Computed values

[r2SCAN+rVV10] HgCdSiTe4 (I-4, No. 82): ΔE_f = -0.2 eV per atom
[GGA-PBEsol] rock-salt ZrC (Fm-3m, No. 225): ΔE_f = -0.9 eV per atom [experiment: formation enthalpy = -1.03 eV/atom (298 K)]
[r²SCAN] Rb2PbF4 (Pnma, No. 62): ΔE_f = -2.7 eV per atom
[r2SCAN+rVV10] Sr2ZnN2 (I4/mmm, No. 139): ΔE_f = -0.8 eV per atom
[optB86b-vdW] Zr4HI5 (C2/m, No. 12): ΔE_f = -0.7 eV per atom
[r²SCAN] Ba2Pt (Pa-3): ΔE_f = -0.7 eV per atom
[r2SCAN+D4] Al2Ti3S6Cl6 (P-31m, No. 162): ΔE_f = -1.7 eV per atom
[r²SCAN] K5AuO2I2 (Pbam, No. 55): ΔE_f = -1.4 eV per atom
[r2SCAN+rVV10] Ga2GeTe (Pmc2_1, No. 26): ΔE_f = -0.2 eV per atom
[r²SCAN] Li2PoF6 (P-31m, No. 162): ΔE_f = -2.7 eV per atom
[r2SCAN+rVV10] YRh3Si2 (Imma): ΔE_f = -1.1 eV per atom
[GGA-PBEsol] Sr2Mg17 (R-3m, No. 166): ΔE_f = 0.0 eV per atom